| crystal | space group | case | functional | remark | formation energy [eV] |
|---|---|---|---|---|---|
| GaTe | - | neutral Te-on-Ga antisite in a sheet, under +2.4% of biaxial strain in its plane, 36-atom cell, Te-rich | DFT-PBE | - | 1.43 |
| Pd₅PtSi₃ | Amm2 | neutral point defect Pt(Si) (next to 7 Pd and 2 Pt), relative to the pure elements, supercell of 36 atoms | PET-OMAD-S (machine-learned potential) | - | 3.68 |
| La2FeAlO6 | R-3 | neutral Fe-on-La antisite, 40-atom cell, from the pure elements | r2SCAN+rVV10 | not the ground state | 7.88 |
| Mg2SnSiN4 | I-4 | neutral Sn-on-Si antisite, 40-atom cell, from the pure elements | DFT-PBE | - | 3.64 |
| rock-salt BaS | Fm3̄m | neutral point defect Liᵢ, Ba-rich limit, 32-atom supercell | DFT-PBE | - | 0.52 |
| NiMgO₂ | R3̄m | neutral point defect v(Mg), relative to the pure elements, supercell of 28 atoms | DFT (LDA) | doubtful: it includes the strain energy of another functional's geometry | 4.55 |
| fluorite-type CuAl₂ | - | neutral point defect Alᵢ, Al-rich limit, 24-atom supercell | MACE-MPA-0 (machine-learned potential) | - | 0.92 |
| PbGe | F4̄3m | neutral point defect v(Pb), Pb-rich limit, 32-atom supercell | PET-OMat-S (machine-learned potential) | - | 0.57 |
| SiGe | Imm2 | neutral point defect v(Ge), -1% biaxial strain in the (001) plane (tetragonal {100}), 32-atom supercell, Si-rich conditions | DFT-PBE | doubtful: it includes the strain energy of another functional's geometry | 2.89 |
| GaInPAs | R3m | neutral point defect v(P), relative to the pure elements, supercell of 28 atoms | PET-OMAD-S (machine-learned potential) | - | 2.05 |
| PdAuAg6 | P4/mmm | neutral Pd-on-Au antisite, 32-atom cell, from the pure elements | PET-MAD-S 1.6 (machine-learned potential) | - | -0.03 |
| TaSbO₅ | Pm | neutral point defect Hᵢ, relative to the pure elements, supercell of 28 atoms | revPBE | doubtful: it includes the strain energy of another functional's geometry | 2.32 |
| Ge₃SSeTe | Cm | neutral point defect S(Se), relative to the pure elements, supercell of 24 atoms | DFT-PBEsol | - | -0.03 |
| GeSi₅N₈ | Pm | neutral point defect v(N) (site 4 of 8), relative to the pure elements, supercell of 28 atoms | DFT-PBEsol | doubtful | 3.46 |
| Mo₃TiN₄ | P6̄m2 | neutral point defect v(Mo) (site 2 of 2), relative to the pure elements, supercell of 32 atoms | PET-OMat-S (machine-learned potential) | - | 1.31 |
| 1T-TiSe₂ | - | neutral point defect Seᵢ, Ti-rich limit, 27-atom supercell | PBE+D3(BJ) | - | 4.30 |
| NiCoCr₂Sb₂ | R3m | neutral point defect Co(Cr) (next to 1 Co and 3 Ni), relative to the pure elements, supercell of 24 atoms | PET-OMat-S (machine-learned potential) | - | 0.32 |
| CuAu-ordered GaInSb₂ | P4̄m2 | neutral point defect Liᵢ, relative to the pure elements, supercell of 32 atoms | MS2 | doubtful: it includes the strain energy of another functional's geometry | -0.05 |
| BiSbTe₃ | Pmc2₁ | neutral point defect Te(Bi) (site 1 of 2), relative to the pure elements, supercell of 40 atoms | r2SCAN+D4 | doubtful: it includes the strain energy of another functional's geometry | 1.28 |
| SnSb₂S₂Te₂ | - | neutral point defect v(Sb) (next to 3 S and 3 Te) in a sheet, in-plane strain ε_xx = ε_yy = -0.5%, 28 atoms per cell, elemental reference states | MACE-MPA-0+D3(BJ) (machine-learned potential) | - | 0.59 |
| Mo₃WS₈ | Pmm2 | neutral point defect v(Mo) (site 1 of 3), relative to the pure elements, supercell of 24 atoms | DFT (LDA) | doubtful: it includes the strain energy of another functional's geometry | 7.10 |
| Ga₂PAs | R3m | neutral point defect Ga(P) (site 2 of 2), relative to the pure elements, supercell of 32 atoms | DFT-PBE | doubtful: it includes the strain energy of another functional's geometry | 2.31 |
| Li4Pt3Pd3B2 | P21 | neutral B vacancy (site 1 of 2), 24-atom cell, from the pure elements | PET-OMAD-S (machine-learned potential) | - | 1.10 |
| PtRh | R3̄m | neutral point defect Rh(Pt), Rh-rich limit, 32-atom supercell | PET-OMat-S (machine-learned potential) | - | -0.09 |